r2SCAN meta-GGA gives substitutional Zn on the Si site in 4H-silicon carbide (polytype 4H, h site of the Si sublattice, defect charge -1, spin moment 1 μB) (remark: rough, as its electronic state depends on the k-points) a smallest eigenvalue of the on-site force-constant matrix of Zn of 8.4 eV/Å², a middle eigenvalue of the on-site force-constant matrix of Zn of 13.5 eV/Å² and a largest eigenvalue of the on-site force-constant matrix of Zn of 14.3 eV/Å².